First-principles data

Calculations on NbV4Mn5 (P4/mmm) with vdW-DF3-opt2 yield a density of states N(E) averaged over approximately E_F ± 0.2 eV of 0.398 states/eV per atom.

With DFT (PBEsol), we obtain for AgAu₃Sn₄Sb₄ (P4̄3m) a bulk elastic modulus of 74 GPa.

With DFT (r2SCAN), we obtain for the (110) surface of Nb2CrMn (Fm-3m) (10.8 Å film) an average nearest-neighbor distance ⟨d_NN⟩ of 2.645 Å, a z_max − z_min of the slab's atomic positions of 8.875 Å and a smallest interatomic separation of 2.626 Å.

With hybrid DFT (HSE06), we obtain for the (010) La₅IrGa₂ surface (Pbam) (d_slab = 12.1 Å) a density of states N(E) averaged over approximately E_F ± 0.2 eV of 0.757 states/eV per atom.

Calculations on a neutral selenium interstitial (Seᵢ) in NbMo₃Se₆Te₂ (P3m1) (36 atoms per supercell) with hybrid DFT (HSE06) yield a density of states N(E) averaged over approximately E_F ± 0.4 eV of 0.199 states/eV per atom.

Calculations on Ca₂AgC (Cmcm) with DFT (PBEsol) yield a V/N of 21 Å³ per atom.

With DFT (PBEsol), we obtain for BaSrTe2 (R-3m) a harmonic mean of the directional hole effective masses of 0.376 m_e.

Calculations on the (010) HfSnSe₂Te₂ surface (C2/m) (d_slab = 7.7 Å) with hybrid DFT (HSE06) yield a theoretical E_g of 0.3 eV.

With DFT (r2SCAN), we obtain for a neutral missing silicon atom (VSi) (site 6 of 8) in Pt₅Ni₃Si₈ (Pm) (32 atoms per supercell) an average displacement of first-nearest-neighbor atoms away from the defect site of -0.013 Å and a maximum host-atom displacement of 0.102 Å.

Calculations on the (001) Hf₂ZnC surface (Cmcm) (d_slab = 8.9 Å) with DFT (r2SCAN) yield an average nearest-neighbor distance ⟨d_NN⟩ of 2.323 Å, a z_max − z_min of the slab's atomic positions of 6.892 Å and a smallest interatomic separation of 2.206 Å.

Calculations on a gold atom occupying a zinc lattice site (AuZn) (site 4 of 5) in Ba₂Zn₇Al (P4̄m2) (14.3% Au doping) with DFT (r2SCAN) yield a density of states N(E) averaged over approximately E_F ± 0.4 eV of 0.552 states/eV per atom.

With vdW-DF, we obtain for ScZrTe (P4/nmm) (remark: doubtful: it includes the strain energy of another functional's geometry) a ΔE_f of -0.6 eV per atom.

With HSE12s, we obtain for neutral tantalum on the niobium site (TaNb) (site 1 of 5) in TaNb₇AsP₇ (P2) (32 atoms per supercell) a density of states N(E) averaged over approximately E_F ± 0.4 eV of 0.157 states/eV per atom.

With DFT (LDA), we obtain for the (001) Ti₄VN₄ surface (I4/m) (d_slab = 6.3 Å) (remark: doubtful) a WF of 3.3 eV.

With DFT (PBEsol), we obtain for the (110) Ta₅VMo₄ surface (P4/mmm) (d_slab = 4.5 Å) a WF of 4.6 eV.

As measured, undoped La2Ti2O7 (monoclinic perovskite, P21) has a band gap of 3.8 eV. Calculations on a neutral O vacancy (site 1 of 3) in La2Ti2O7 (C2/m) (33-atom cell) with hybrid DFT (HSE06) yield a theoretical widest band gap in the vicinity of the Fermi level of 2.901 eV and a theoretical HOMO-LUMO energy gap ΔE_HL of 2.630 eV.

With r2SCAN+SOC, we obtain for the (010) BaRh₂In₅ surface (Immm) (d_slab = 19.5 Å) a density of states N(E) averaged over approximately E_F ± 0.2 eV of 0.509 states/eV per atom.

Calculations on Zr₂Pt₂Ga (C2/c) with PET-MAD-S 1.6 (machine-learned potential) (remark: without LO-TO splitting) yield an ω_max(Γ) of 244 1/cm.

Calculations on a neutral Ru vacancy in YRuZn2 (I4/mmm) (32-atom cell, from the pure elements) with DFT (PBEsol) yield an energy of formation of 1.1 eV.

With DFT (r2SCAN), we obtain for a neutral magnesium interstitial (Mgᵢ) in Sr₂MgAg₃Bi₄ (P4̄m2) (30 atoms per supercell) a maximum host-atom displacement of 0.688 Å.

With DFT (PBEsol), we obtain for KRbSn2O3 (R-3m) an electron effective mass of 0.27 m_e.

With r2SCAN+rVV10, we obtain for In substituting for Zr in K2SnZrSe4 (P2/m) (1 in 4) (remark: doubtful: it includes the strain energy of another functional's geometry) an energy of substitution of 2.8 eV.

With hybrid DFT (HSE06), we obtain for Mg₉La₁₆Y₂ (C2/m) (near pair) a density of states N(E) averaged over approximately E_F ± 0.4 eV of 0.961 states/eV per atom.

With DFT (r2SCAN), we obtain for a cadmium atom occupying a palladium lattice site (CdPd) in Ag₂PdSn (P6̄m2) (1/9 substitution) (remark: doubtful) a density of states N(E) averaged over approximately E_F ± 0.4 eV of 0.427 states/eV per atom.

With MACE-MPA-0 (machine-learned potential), we obtain for Ag₂Te₂Se (C2/m) a shear modulus (VRH average) of 6.62 GPa, a Young's modulus (Voigt–Reuss–Hill average) of 19.00 GPa, a Poisson's ratio from the Hill-averaged bulk and shear moduli of 0.435, an isotropic aggregate V_P of 2.924 km s⁻¹, a transverse wave speed c_T in a polycrystalline solid of 0.993 km s⁻¹ and a Debye temperature from elastic constants of 111.8 K.

With BEEF-vdW, we obtain for the (001) surface of BaNiSi (Cmce) (7.5 Å film) a WF of 4.1 eV.

Calculations on the (010) CaP₄ surface (P2₁/c) (d_slab = 5.2 Å) with HISS yield a theoretical E_g^dir of 1.246 eV.

Calculations on a neutral missing magnesium atom (VMg) (10-fold site) in Ba₂Mg₁₇ (R3̄m) (Ba-rich limit, 38-atom supercell) with mBEEF (remark: doubtful: it includes the strain energy of another functional's geometry) yield an energy of formation of 0.9 eV.

With AFQMC, we obtain for CaSO (Imm2) a cohesive energy of 4.411 eV per atom.

With DFT (r2SCAN), we obtain for the (110) AgAuSn surface (F4̄3m) (d_slab = 9.0 Å) a WF of 4.5 eV.

Calculations on the (010) BaSn₂Te₃ surface (C2/c) (d_slab = 9.9 Å) with DFT (r2SCAN) yield an E_vac − E_VBM of 4.3 eV.

With DFT (r2SCAN), we obtain for La substituting for Y in Y2MnIr4Si3 (P-4m2) (1 in 8) (remark: not the ground state) an energy of substitution of 0.3 eV.